PET-OMat-S (machine-learned potential) predicts that KHBr2 (#166) ([1-100] axis strained uniaxially by -1.2%) has a lowest optical phonon at the zone centre (negative if imaginary) of 50.76 cm⁻¹.
DFT (r2SCAN) gives Ba2HfSe4 (I4/mmm) a lowest optical phonon at the zone centre (negative if imaginary) of 37.14 cm⁻¹.
DFT (r2SCAN) gives SrCuGe (P63/mmc) (+1.6% biaxial strain in the (11-20) plane) a lowest optical phonon at the zone centre (negative if imaginary) of 64.64 cm⁻¹.
hybrid DFT (HSE06) predicts that SrCu2SiS3Se (#1) has a lowest optical phonon at the zone centre (negative if imaginary) of 47.80 cm⁻¹.